DFT results

[PBEsol] Mn₂SiSe₄ [I-42m]: average volume per atom = 23.8 Å³/atom
[PBEsol+DMFT] BaTiAs₂ [P6₃/mmc], on the lattice of BaHfAs2: computed bandgap energy = 0.00 eV
[r²SCAN] YPt2Zn3 [P6/mmm]: E_f = -0.81 eV/atom
[PBEsol] Co₇Ir [P-6m2]: DOS near EF (about ±0.2 eV) = 1.148 states/eV per atom, DOS spin polarization near EF = -13.48 %, maximum spin magnetic moment on a single atom = 1.757 μB